DFT results

crystal, space group, theory, number of electrons in occupied 5s states per Sn atom, EF-referenced center of mass of the occupied Sn 5s partial DOS [eV], number of electrons in occupied 5p states per Sn atom, EF-referenced center of mass of the occupied Sn 5p partial DOS [eV]
ScHfNi2Sn2, P3m1, r2SCAN meta-GGA, 1.4, -7.88, 3.2, -2.77